| Formula | Space group | Case | Theory | Remark | Result |
|---|---|---|---|---|---|
| bulk LaF3 | P-3c1 | etch reaction LaF3(s) + 3 CF3COOH(g) → La(CF3COO)3(g) + 3 HF(g) | rev-vdW-DF2//r2SCAN+rVV10 | only r2SCAN+rVV10 has a lab check's verdict | ΔE_rxn per atom removed (overall reaction) 3.73 eV |
| P42/nmc-phase Hf0.25Zr0.75O2 whose cation sites are 12.5% Sc and whose O sites are 3.12% vacant, the vacancies compensating the dopant | - | stress-free, one quasi-random Zr21Hf7Sc4O62 cell | HSE06 | not checked against measurements | calculated Eg (counting any defect levels) 5.72 eV |
| α-quartz GeO2 | P3121 | Ge-site vacancy complexed with P replacing Ge, charge -1, C1 symmetry, local vibrational mode: the 6th highest of 6 found about its light atoms, mostly of atoms other than the defect's P and O, in a phonon gap | r2SCAN | further local modes may be missing | fraction of the mode's kinetic energy on one O atom 1.59 Å from the defect P atom 0.30; fraction of the mode's kinetic energy on one O atom 1.56 Å from the defect P atom 0.26; fraction of the mode's kinetic energy on a nearby Ge atom 0.08; KE(defect P)/KE(mode) 0.08; fraction of the mode's kinetic energy on one O atom 1.46 Å from the defect P atom 0.04; fraction of the mode's kinetic energy on one O atom 1.60 Å from the defect P atom 0.04 |
| a-In-Ga-O (cation ratio In:Ga = 2:1) | - | Ga atom (with a share of the trapped electrons; neighbours O at 1.82, 1.95 and 2.02 Å; nearest metal Ga at 2.49 Å; 2.31 Å from the defect) at an O vacancy holding one H (charge -1; as H on metal; the missing O was bonded to 2 In and 2 Ga; nearest metals In at 1.9 Å, Ga at 2.1 Å, In at 2.2 Å, Ga at 2.3 Å and Ga at 3.4 Å) | r2SCAN | not checked against measurements; a learned potential made the glass; it may ionize in a larger cell; metals trap two of the electrons, and in HSE06 such forms are almost never as stable as charge +1; includes a lasting rearrangement of the glass; without the cell's charged background, about 0.2 eV higher per unit of positive charge; with the core hole its sign may differ | Ga 1s binding energy shift in the initial-state approximation, relative to the Ga mean in the pristine film 0.02 eV; initial-state Ga 1s core-level shift (CLS) from the same atom's binding energy in the pristine structure -0.16 eV |
| rearranged form of amorphous SiO2 with OH, then modified (added HF: 4.1 per nm²) | - | recoil ejection of SiF2(OH) from the surface, kick along the outward normal to the group SiF2(OH) as a whole, which has 1 Si-O bond to the surface and whose Si lies 2.76 Å below the highest atom, 1.45 nm² cell at 0 K, one trajectory after a recoil of 15.33 eV | r2SCAN molecular dynamics | a learned potential made the glass | peak restoring force on the SiF2(OH) group 6.19 eV/Å; SiF2(OH) displacement along the outward normal at peak force 0.830 angstrom; ejection angle from the surface normal as the SiF2(OH) clears the surface 60 °; lateral kinetic energy of SiF2(OH) as it clears the surface 0.49 eV; kinetic energy of the SiF2(OH) group about its centre of mass as it comes free 0.43 eV; kinetic energy of the substrate when the SiF2(OH) group clears the surface 3.66 eV |
| Pca2_1 Hf0.5Zr0.5O2:Mg with 3.12% Mg on the cation sublattice and 1.56% compensating plus 1.56% uncompensated V_O on the O sublattice | - | stress-free, one quasi-random Zr16Hf15MgO62 cell, uniform polarization reversal through the tetragonal structure | HSE06 on r2SCAN+rVV10 geometries | not checked against measurements | polarization switching barrier 48.6 meV per formula unit |
| unsupported 6-cation-layer (001) slab cleaved from ferroelectric o-Hf0.5Zr0.5O2 (Pca21) | - | polar axis c, Hf and Zr in alternate planes, 1×2 cell, with 2 × (OH⁻ added on the positive face and H⁺ added on the negative face), doped with 1 Zn for Hf and 1 O vacancy per 53 Å² cell, dopants in the outermost cation layer at the polarization's negative face | r2SCAN on r2SCAN+rVV10 geometries | not checked against measurements; includes a lasting rearrangement of the host | E_sol relative to wurtzite ZnO (taken up) and monoclinic HfO2 (given off) -0.098 eV per Zn |
| substitutional chlorine impurity (Cl_O) in an amorphous oxide of In and Zn in the atomic ratio 1:2 | - | mean over sites | DD-PBE0 + transition-state theory with r2SCAN prefactors | a learned potential made the glass; not checked against measurements; a lower hop is often missed; one hop doesn't show how mobile it is | log10 of the Cl hopping rate in s⁻¹ over the lowest barrier, charge state +1, at 100 °C -13.5; log10 of the Cl hopping rate in s⁻¹ over the lowest barrier, charge state +1, at 250 °C -5.9; log10 of the Cl hopping rate in s⁻¹ over the lowest barrier, charge state +1, at 400 °C -1.7 |